| Compound | System | Functional | Remark | Mean length of the stretching bonds [Å] |
|---|---|---|---|---|
| hydroxylated (101) face of α-cristobalite SiO2 with 4.9 OH nm⁻² present as single silanols | band of the O-H stretch of OH bonded to Al and Si (mixed with the O-H stretch of weakly hydrogen-bonded OH bonded to Si; one mode per cell) at the reacting site after the step O-SiMe3* + Al2Me6 → O-Al2Me5* + SiMe4 (earlier: SiMe3(NMe2) binds at O-H and loses NMe2 as HNMe2), supercell cross-section 1.6 nm² | rev-vdW-DF2 | the product may have lower forms | 0.979 |